Ac₂BiI₂ (R3̄m, rhombohedral)
functional: vdW-DF3-opt2
V/N: 42.8 Å^3/atom